First-principles data

When dissociative electron attachment to gas-phase (InBr$_{3}$)2 yielding InBr$_{3}$⁻ and InBr$_{3}$ is calculated with ωB97M-V//ωB97X-D3(BJ) (remark: not checked against measurements), the 0 K thermochemical threshold energy is -1.25 eV. When the gas-phase dissociative ionization e⁻ + TiHCl3 → TiCl3 + H⁺ + 2 e⁻ is calculated with ωB97M-V//ωB97X-D3(BJ) (remark: not checked against measurements; unsure, as CCSD(T) disagrees), the 0 K thermochemical threshold energy is 15.47 eV. We ran PBE0-D3(BJ)//ωB97X-D3(BJ) on the gas-phase dissociative ionization e⁻ + PO → P⁺ + O + 2 e⁻ (remark: not checked against measurements) and found that its 0 K thermochemical threshold energy is 16.46 eV. When the gas-phase dissociative electron attachment e⁻ + CF3OO → CF3O + O⁻ (parent molecule: trifluoromethylperoxyl radical) is calculated with CCSD(T)//ωB97X-D3(BJ) (remark: not checked against measurements), the 0 K thermochemical threshold energy is 1.14 eV. We ran PBE0-D3(BJ)//ωB97X-D3(BJ) on the process WF$_{5}$Cl(g) + e⁻ → WF$_{4}$Cl(g) + F⁺(g) + 2e⁻ (remark: not checked against measurements) and found that its 0 K thermochemical threshold energy is 22.02 eV. We ran PBE0-D3(BJ)//ωB97X-D3(BJ) on the gas-phase dissociative electron attachment e⁻ + SnMe3(dmp) → SnMe2(dmp)⁻ (rearranged) + CH3 (dmp: 3-dimethylaminopropyl) (remark: not checked against measurements) and found that its 0 K thermochemical threshold energy is 1.37 eV. When the gas-phase dissociative ionization e⁻ + Mo(CO)3(NH3) → Mo(CO)2(NH3) + CO⁺ + 2 e⁻ is calculated with ωB97M-V//ωB97X-D3(BJ) (remark: not checked against measurements; a ground state's spin is unsure), the 0 K thermochemical threshold energy is 16.60 eV. When the gas-phase dissociative ionization e⁻ + SnH3(OSiMe3) → SnH3⁺ + OSiMe3 + 2 e⁻ is calculated with B2GP-PLYP-D3(BJ)//ωB97X-D3(BJ) (remark: not checked against measurements), the 0 K thermochemical threshold energy is 11.73 eV. When the gas-phase dissociative electron attachment e⁻ + AlCl2(OSiMe3) → AlCl(OSiMe3) + Cl⁻ is calculated with ωB97M-V//ωB97X-D3(BJ) (remark: not checked against measurements), the 0 K thermochemical threshold energy is 1.53 eV. We ran ωB97M-V//ωB97X-D3(BJ) on the gas-phase dissociative ionization e⁻ + WCp(CO)2(NO) → W(CO)2(NO)⁺ + Cp + 2 e⁻ (remark: not checked against measurements) and found that its 0 K thermochemical threshold energy is 12.63 eV. When the gas-phase dissociative electron attachment e⁻ + MoCpH(CO) → MoH(CO) + Cp⁻ is calculated with ωB97M-V//ωB97X-D3(BJ) (remark: not checked against measurements), the 0 K thermochemical threshold energy is 2.18 eV. We ran PBE0-D3(BJ)//ωB97X-D3(BJ) on the reaction As(OH)$_{3}$(g) + e⁻ → As(OH)$_{2}$(g) + OH⁺(g) + 2e⁻ (remark: not checked against measurements) and found that its 0 K thermochemical threshold energy is 16.73 eV. When dissociative electron attachment to gas-phase WCl$_{6}$ yielding Cl⁻ and WCl$_{5}$ is calculated with B2GP-PLYP-D3(BJ)//ωB97X-D3(BJ) (remark: not checked against measurements), the 0 K thermochemical threshold energy is -1.20 eV. We ran PBE0-D3(BJ)//ωB97X-D3(BJ) on the gas-phase dissociative electron attachment e⁻ + HfCp2Me2 → HfCpMe2⁻ + Cp (remark: not checked against measurements) and found that its 0 K thermochemical threshold energy is 4.11 eV. We ran PBE0-D3(BJ)//ωB97X-D3(BJ) on the electron-attachment-induced fragmentation of vapor-phase NbO(OH) into Nb(OH)⁻ and neutral O (remark: not checked against measurements) and found that its 0 K thermochemical threshold energy is 6.70 eV. We ran r2SCAN-D4//ωB97X-D3(BJ) on the gas-phase dissociative ionization e⁻ + ZrCl3(NEt2) → ZrCl2(NEt2) + Cl⁺ + 2 e⁻ (remark: not checked against measurements) and found that its 0 K thermochemical threshold energy is 18.07 eV.